Computed values

monoclinic Zr₂N₂O(001) surface in C2/m (12.2 Å thick layer) was studied in DFT-PBEsol, where its ionization potential equals 5.40 eV. Within DFT (LDA), the (001) surface of IrBiSe in P213 (12.6 Å film) is found to have an ionization potential of 4.87 eV. Within HISS, rhombohedral SnMnTl₂Cl₆(10-10) surface in R-3 (8.6 Å thick layer) (remark: not the ground state) is found to have an ionization potential of 6.97 eV. Within DFT-PBEsol, monoclinic tribarium tungstate(010) surface in C2/m (12.1 Å thick layer) is found to have an ionization potential of 4.76 eV. monoclinic BiCaS₂Br(010) surface in C2/m (6.0 Å thick layer) was studied in HSE12, where its ionization potential equals 6.27 eV. A neutral Se vacancy (3-fold site) in a sheet of ScSe2 (36-atom cell) was studied in r2SCAN+D3(BJ), where its ionization potential equals 6.14 eV. monoclinic yttrium zirconate(010) surface in C2/m (4.7 Å thick layer) was studied in r2SCAN+D3(BJ)-ATM, where its ionization potential equals 5.37 eV. Within DFT-PBEsol, the (110) surface of Cd2SSe in I41/amd (3.9 Å film) is found to have an ionization potential of 5.29 eV.